PBEsol+SOC run on MoFe5 (P-62m) finished: density of states within about 0.2 eV of the Fermi energy = 1.122 states/eV per atom, maximum site-projected spin moment = 0.617 μB, maximum magnitude of the site-projected orbital moment = 0.026 μB
HSE run on Pt2Si3 (No. 194), +3% biaxial strain parallel to (10-10), zero out-of-plane strain finished: density of states within about 0.2 eV of the Fermi energy = 0.236 states/eV per atom
GGA-PBEsol run on FeMn3Hf2 (No. 166), (10-10) in-plane biaxial strain of +1.5% (remark: doubtful: the average over energy may be far from the value at the Fermi level itself, and can even change the other way) finished: density of states within about 0.2 eV of the Fermi energy = 0.948 states/eV per atom
AM05 run on BiScBa2N6 (No. 123), ε_[110] = +1.6%, uniaxial finished: density of states within about 0.2 eV of the Fermi energy = 1.067 states/eV per atom
TPSS run on RhCaAs (No. 131) finished: density of states within about 0.2 eV of the Fermi energy = 0.686 states/eV per atom
HSE run on ordered In0.5Ga0.5Sb (No. 65) finished: density of states within about 0.2 eV of the Fermi energy = 0.446 states/eV per atom
r2SCAN+SOC run on RuZr2Ge2 (No. 127), ε_[110] = +0.5%, uniaxial finished: density of states within about 0.2 eV of the Fermi energy = 0.311 states/eV per atom, strain-induced change in total energy = 0.346 meV/atom, uniaxial normal stress (compression negative) = 1.298 GPa
WC run on Zn5Cu (No. 65) finished: density of states within about 0.2 eV of the Fermi energy = 0.288 states/eV per atom
optB86b-vdW run on Sc3MgO (No. 221) finished: density of states within about 0.2 eV of the Fermi energy = 0.557 states/eV per atom
DFT-LDA run on Sn2Ag3Sb (No. 123), using the Cu3Sn2Sb cell parameters (remark: doubtful) finished: density of states within about 0.2 eV of the Fermi energy = 0.355 states/eV per atom
WC run on RhFeTiGe (No. 216), using the MnFeRhGe cell parameters finished: density of states within about 0.2 eV of the Fermi energy = 0.549 states/eV per atom, average Fermi velocity = 2.055 10⁵ m/s, spin polarization near the Fermi level = 96.23 %, maximum site-projected spin moment = 0.910 μB
TM run on Ir4N (No. 221) finished: density of states within about 0.2 eV of the Fermi energy = 1.429 states/eV per atom
mBEEF run on Ga5CoLu (No. 123) finished: density of states within about 0.2 eV of the Fermi energy = 0.271 states/eV per atom
MGGAC run on Fe5PtCoNi3 (P4mm) finished: density of states within about 0.2 eV of the Fermi energy = 0.653 states/eV per atom, spin polarization near the Fermi level = -60.95 %, maximum site-projected spin moment = 3.032 μB
DFT-LDA run on Ru3Pt (Imm2) finished: density of states within about 0.2 eV of the Fermi energy = 1.088 states/eV per atom, average Fermi velocity = 3.865 10⁵ m/s
MS-B86bl run on Al5Cu2NiRu2 (No. 8) finished: density of states within about 0.2 eV of the Fermi energy = 0.418 states/eV per atom
HSE run on Pd2Ga3 (P63/mmc), on the lattice of Pd2Sn3 (remark: doubtful) finished: density of states within about 0.2 eV of the Fermi energy = 0.415 states/eV per atom
GGA-PBEsol run on BiIn2NiPd (No. 156), (10-10) in-plane biaxial strain of +1.5% finished: density of states within about 0.2 eV of the Fermi energy = 0.491 states/eV per atom, mean in-plane stress σ∥ (positive = tensile) = 1.207 GPa
PBEsol+SOC run on Sc2TeS (R-3m), on the lattice of Y2TeS finished: density of states within about 0.2 eV of the Fermi energy = 0.535 states/eV per atom
GGA-PBEsol run on ReCsCl6 (No. 166) finished: density of states within about 0.2 eV of the Fermi energy = 0.607 states/eV per atom, spin polarization near the Fermi level = 99.82 %, maximum site-projected spin moment = 1.101 μB
r²SCAN run on Cu5AgP (No. 123) finished: density of states within about 0.2 eV of the Fermi energy = 0.315 states/eV per atom
PBEsol+SOC run on WMn2Al (P4/mmm) finished: density of states within about 0.2 eV of the Fermi energy = 1.004 states/eV per atom, maximum site-projected spin moment = 0.418 μB, maximum magnitude of the site-projected orbital moment = 0.029 μB
optB88-vdW run on bcc Nb, (110) in-plane biaxial strain of -0.8% finished: density of states within about 0.2 eV of the Fermi energy = 1.611 states/eV per atom, average Fermi velocity = 5.380 10⁵ m/s, strain-induced change in total energy = 0.843 meV/atom, mean in-plane stress σ∥ (positive = tensile) = -1.026 GPa
HSE06+D3(BJ) run on WTa2S4Se2 (P-6m2), -4.5% biaxial strain in the (0001) plane finished: density of states within about 0.2 eV of the Fermi energy = 0.346 states/eV per atom